Computed values

Calculations on the reaction MoF6 → MoF5* + F* (with one of the surface's O pulled off it and onto the Mo in the product's settled form) on non-crystalline HfO₂ with an areal fluorine density of 6.7 atoms nm⁻² (1.19 nm² supercell) with rev-vdW-DF2//r²SCAN+rVV10 (remark: not checked against measurements; one patch of a glass that a learned potential made; the slab has a lower form) yield an energy change from isolated reactants to adsorbed products, surface annealed of -1.87 eV.

Calculations on the gas-phase negative-ion formation process LiBr + e⁻ → Br⁻ + Li with r²SCAN-D4//ωB97X-D3(BJ) (remark: not checked against measurements) yield a thermodynamic threshold (T = 0 K) of 0.85 eV.

Calculations on substitutional N at the O site in a-InGaZnO with In:Ga:Zn = 2:1:2 (Fermi level at the conduction band edge, reference states ½N₂ and ½O₂, oxygen site with original nearest neighbors Zn (1.96 Å) and In (2.10, 2.18, 2.33 Å)) with hybrid DFT (HSE06) (remark: a learned potential made the glass; not checked against measurements, and a related check on crystals missed; a single hole may be bound too weakly; one site in one model; may include the glass's own relaxation) yield a defect formation energy E^f[X^q] for q = 0 of 4.75 eV.

Calculations on gaseous AlCl3(PH3)⁻ (doublet, anion of: trichloro(phosphine)aluminium) with ωB97X-D3(BJ) yield a shortest distance from the central aluminum atom to a ligand chlorine atom of 2.166 Å, a max. central atom-ligand distance d(Al-Cl) of 2.176 Å, a d(Al–P) of 2.472 Å, a minimum bond angle θ(Cl–Al–Cl) of 109 °, a largest Cl–Al–Cl bond angle of 110 ° and a smallest Cl–Al–P valence angle of 106 °.

Calculations on an unsupported 6-cation-layer (010) slab cleaved from ferroelectric o-Hf₀.₅Zr₀.₅O₂ (Pca21) (polar axis along c, alternating Hf and Zr planes, 2 NH₃ adsorbed per 27 Å² surface cell on each side) with r²SCAN+rVV10 (remark: not checked against measurements) yield an interlayer spacing between cation layers 1 and 2 (numbered from the surface, averaged over both faces) of 2.282 Å, an interlayer spacing between cation layers 2 and 3 (numbered from the surface, averaged over both faces) of 2.700 Å and an interlayer spacing between cation layers 3 and 4 (numbered from the surface, averaged over both faces) of 2.329 Å.

Calculations on an O atom (bonded to 2 Hf at 2.01 to 2.04 Å and 1 Zn at 2.08 Å; 4.9 Å from the defect's centre; 1.4 Å into the amorphous HfO2 from the interface) at an O vacancy (charge 0; 4.4 Å into the amorphous HfO2 from the interface) in a stack of a-HfO₂/a-In₃GaZn₂O₈ stack with HSE06 ΔSCF (remark: atoms' shifts narrowly missed their lab check; one small model of the interface) yield an O 1s core-level shift relative to the same atom in the defect-free structure of 0.01 eV.

Calculations on an O atom (bonded to 2 Ga and 2 Zn; 3.98 Å from the defect) at interstitial H (charge -1; as a hydroxyl; nearest metals In at 2.4 Å, In at 2.5 Å, Zn at 2.6 Å, Zn at 2.8 Å and Ga at 3.1 Å) in InGaZnO₄ (amorphous, low density, 5.24 g/cm³) with DFT (r2SCAN) (remark: such values missed their lab check; a learned potential made the glass; metals trap two of the electrons, and in HSE06 such forms are almost never as stable as charge +1; includes a lasting rearrangement of the glass) yield a ¹⁷O QCC (C_Q) of 2.65 MHz and an asymmetry parameter of the nuclear quadrupole interaction of 0.56.

Calculations on the gas-phase dissociative ionization e⁻ + tBuSH → CH3C(CH2)(CH3)SH⁺ (rearranged) + H + 2 e⁻ (parent molecule: tert-butanethiol) with B2GP-PLYP-D3(BJ)//ωB97X-D3(BJ) (remark: not checked against measurements) yield a thermodynamic threshold (T = 0 K) of 10.37 eV.